Calculated properties

| compound | symmetry | case | method | remark | result |
|---|---|---|---|---|---|
| orthorhombic hafnia | Pca2_1, #29 | Ta_Hf-La_Hf, charge -1, spin 1/2, about C1 symmetry, nucleus: Ta with 7 O at 1.94 to 2.26 Å, part of the defect and with the most spin | PBEsol on HSE06 geometries | transition-metal guests' couplings missed their lab check; much of the isotropic part may be the PAW potential's error; the PAW potential made test molecules' isotropic parts too large; the electron may be partly the host's own; the orbital term is left out, and may be large; the isotropic part lacks core polarization | isotropic hyperfine interaction parameter for tantalum-181 -250 MHz |
| hydroxylated α-cristobalite SiO2(101) (single silanols, 4.9 OH/nm²) | - | band of the antisymmetric Hf-Cl stretch of Cl bonded to Hf (one mode per cell) at the reacting site after the step Zn-O-H* + HfCl4 → Zn-O-HfCl3* + HCl (earlier: ZnMe2 binds at O-H and loses Me as CH4, then H2O replaces the grafted group's Me with OH, releasing CH4), 1.6 nm² cell | rev-vdW-DF2 | such values missed their lab check in r2SCAN+rVV10; the product may have lower forms; less sure, as it couples to atoms that were held | harmonic frequency ω 380 1/cm |